At the r2SCAN+rVV10 level, BaMn2As2 [No. 139] shows an average volume per atom of 22.9 Å³/atom.

According to r2SCAN+U, Bi4FeGa3O12 [No. 161] has an average volume per atom of 12.2 Å³/atom.